At the r2SCAN level, Mg3Mn5O4(BO3)4 (P1) shows a crystallographic density Dx of 3.90 g cm⁻³, a formation energy with respect to competing phases of -3 meV atom⁻¹ and a cohesive energy of 5.77 eV atom⁻¹.
At the r2SCAN level, ScAuSi (P-6m2) shows a crystallographic density Dx of 8.46 g cm⁻³, a formation energy with respect to competing phases of -58 meV atom⁻¹, a cohesive energy of 4.84 eV atom⁻¹ and a total DOS at the Fermi energy of 0.12 per eV per atom.
At the r2SCAN level, Li4V2F9 (P-3c1) shows a crystallographic density Dx of 3.32 g cm⁻³, a formation energy with respect to competing phases of 33 meV atom⁻¹ and a cohesive energy of 4.73 eV atom⁻¹.
At the PBEsol level, Zr5GeSb3 (P63/mcm, no. 193) shows a crystallographic density Dx of 8.03 g cm⁻³, a formation energy with respect to competing phases of -34 meV atom⁻¹ and a total DOS at the Fermi energy of 0.49 per eV per atom.